ordered SnAs0.8P0.2 (I4/mmm, #139), (100) surface, 8.0 Å film | r2SCAN | E_vac − EF 4.95 eV
BiAuAs (P213, #198) | OFR2 | electronic density of states near the Fermi level (within about 0.4 eV) 0.440 states/eV per atom
RuCo2PtAl4, (11-20) film, about 8 Å thick ({110} on the underlying cubic axes), with Ge for the outermost Al | r2SCAN | computed band gap 0.00 eV
Pd4V3 (P6/mmm, #191), neutral vanadium on the Pd site (14-fold site), 28-atom cell, Pd-rich | r2SCAN | defect formation energy 0.97 eV
Ni2HfTe3 (C2/m, #12), (110) surface, 11.2 Å film | HSE12 | computed band gap 0.00 eV
AlGa2As3 (P31m, #157) | HSE06 | computed direct band gap 1.473 eV
Rh6MnCr5 (Cmmm, #65), Fe incorporated on the Cr sublattice (site 3 of 3), 1 in 15 | PBEsol (remark: not the ground state; doubtful) | lattice parameter a 3.726 Å | cell length b 11.25 Å | length of lattice vector c 7.221 Å | mean distance between the dopant and its 12 nearest neighbours 2.624 Å | change in average atomic volume -0.206 %
PaP2 (P4/nmm, #129), neutral P vacancy (5-fold site), 24-atom cell | LDA+SOC | electronic density of states near the Fermi level (within about 0.4 eV) 1.192 states/eV per atom
HfNiP (Pnma), Y substituting for Hf, 1 in 8 | PBEsol+DMFT | largest screened d-shell local moment in the paramagnetic phase 0.044 μ_B | largest instantaneous d-electron local moment 0.990 μ_B
Mg14SiSb (P-6m2, #187), Li incorporated on the Mg sublattice (next to 10 Mg and 2 Sb), 7.14% Li | r2SCAN | lattice parameter a 6.205 Å | length of lattice vector c 10.25 Å | mean distance between the dopant and its 12 nearest neighbours 3.135 Å | change in average atomic volume -1.073 %
TiZr2S6 (P-3m1, #164), neutral S vacancy (site 2 of 3), 36-atom cell, from the pure elements | r²SCAN+D3(BJ) | defect formation energy 3.99 eV
AlGaPtSc (Cmc21, #36), (110) surface, 11.5 Å film | HISS (remark: doubtful: it includes the strain energy of another functional's geometry) | specific surface energy 2.02 J m⁻²